Computed values

r2SCAN ΔSCF on r2SCAN+rVV10 geometries run on pristine Cu(111), Si atom (in ClH2Si; bonded to 2 H and Cl, and to 3 Cu of the surface) of the adsorbed product of the step SiH2Cl2 → SiH2Cl* + Cl*, surface concentration Γ = 1.14 nm⁻² (remark: not checked against measurements; the product may have lower forms) finished: E_B(Si 2p3/2) + Φ(adsorbate-free surface) − E_B(Si 2p3/2, Si bonded to 2 H and 2 Cl in SiH2Cl2 gas) = -3.74 eV, initial-state ΔBE of Si 2p3/2 (reference: Si bonded to 2 H and 2 Cl in SiH2Cl2 vapor, work function of the adsorbate-free surface added) = -0.40 eV, final-state (screening) part of the Si 2p3/2 shift (relative to Si bonded to 2 H and 2 Cl in gaseous SiH2Cl2, after adding the adsorbate-free surface's work function) = -3.34 eV
ωB97M-V//ωB97X-D3(BJ) run on gas-phase dissociation GaMe(iBu)⁺ → GaMe⁺ + iBu (remark: not checked against measurements) finished: dissociation energy at 0 K = 3.43 eV
r2SCAN+rVV10 run on single Au atom on freestanding monolayer 1H-WS2 with one W and its six coordinating S atoms removed, initial adsorption site, periodic layer of 74 atoms per supercell finished: E_HOMO vs. vacuum level on the side with the atom = -5.72 eV, E_LUMO − E_vac (atom side) = -5.52 eV
r2SCAN meta-GGA run on non-crystalline In–Ga–Zn oxide with [In]:[Ga]:[Zn] = 4:1:1, O atom (bonded to 4 In; 2.87 Å from the defect) at interstitial H (charge -1; as a hydroxyl; nearest metals Ga at 2.3 Å, In at 2.4 Å, In at 2.6 Å, Zn at 2.7 Å and In at 2.7 Å) (remark: such values missed their lab check; a learned potential made the glass; metals trap two of the electrons, and in HSE06 such forms are almost never as stable as charge +1) finished: C_Q (e²qQ/h) of ¹⁷O = 2.26 MHz, η (EFG) = 0.45
r2SCAN-D4/SMD//B3LYP-D4 run on wet-etch step in which HF in water breaks the Si-Ge bond of the SiGe cluster model SiH(GeH3)2-GeH3, microsolvated by 3 extra waters, 1 mol/L etchant, associative route (remark: this method missed its lab check; in ωB97M-V/SMD it lies below a neighboring minimum, so is no barrier from that side) finished: ΔG(separated reactants → TS1) for Si-F formation with 2 H transfers at 25 °C = 76.4 kJ/mol, G(TS3, H transfer) − G(isolated reactants) at 25 °C = 89.4 kJ/mol
ωB97M-V//ωB97X-D3(BJ) run on the gas-phase dissociative electron attachment e⁻ + SnMe3(CH2SiMe3) → SnMe3 + CH2SiMe3⁻ (remark: not checked against measurements) finished: thermochemical threshold at 0 K = 2.18 eV
r2SCAN+rVV10 run on rutile cell of 16 TiO2 formula units with 2 Ti replaced with Al and 1 O atom removed, lowest arrangement found, (101) film strained 50% of the way to the lattice of SnO2, space group P1 (remark: not checked against measurements; the rutile cell can't hold a distortion that may lower it; for one orientation of the dopants) finished: ECN of Ti = 5.4, maximum Ti displacement from the ideal position = 0.40 angstrom, maximum O displacement from the ideal position = 0.16 angstrom
r2SCAN meta-GGA run on Ti5Si3 [P63/mcm], point defect Ti_Si finished: relaxation volume V_rel calculated with a supercell of 192 lattice sites = 5.9 Å³, shortest defect–Ti distance = 2.64 angstrom, off-center displacement of the Ti defect atom = 0.13 angstrom
HSE06 hybrid DFT run on zinc-blende GaAs, V_Ga–O_As center, charge -1, spin 1/2, about Cs symmetry, nucleus: As with 4 Ga at 2.45 to 2.47 Å, 4.16 Å from the atom with the most spin, mean of 2 alike, the lower in isotropic coupling's size of 2 such (remark: the isotropic part lacks core polarization; in a test radical the isotropic part was over 25% off the all-electron value) finished: Fermi contact hyperfine constant of ⁷⁵As = 6.57 MHz, axial hyperfine interaction parameter b for ⁷⁵As (where A∥ = a + 2b) = 8.48 MHz
r2SCAN+rVV10 run on α-As2Te3 [C2/m], Si on As's site, on the 4i site with 6 Te neighbours at a mean 2.87 Å finished: Bader charge on Si for defect charge state q = +1 = 0.74 e, Bader charge on Si for defect charge state q = 0 = 0.63 e, Bader charge on Si for defect charge state q = -1 = 0.54 e
HSE06 hybrid DFT run on O-site vacancy in amorphous quaternary In–Ga–Zn–O, In:Ga:Zn = 2:1:1, sample #6 (171 atoms), Fermi level at the CBM, relative to ½O2 (remark: a learned potential made the glass; not checked against measurements) finished: site-minimum formation energy, charge +2 = 1.81 eV, site-minimum formation energy, charge 0 = 2.50 eV
r2SCAN on HSE06 geometries run on quartz (SiO2) [P3221], point defect C_O, charge -1, spin 1/2, about C1 symmetry, nucleus: Si with 3 O at 1.64 to 1.65 Å and 1 C at 1.74 Å, 1.74 Å from the atom with the most spin (remark: the isotropic part lacks core polarization) finished: Fermi-contact hyperfine coupling a for silicon-29 = 50.1 MHz, anisotropic part b of the silicon-29 hyperfine interaction (where A∥ = a + 2b) = -3.71 MHz